Calculated properties

[GGA-PBEsol] S substituting for Al at the Σ5 (210)[001] symmetric tilt grain boundary in L1_2-Al₃Sc, one solute atom per 1.12 nm² (remark: not checked against measurements): segregation energy from a substitutional site in bulk Al3Sc (negative if bound) (most stable site) = -1.22 eV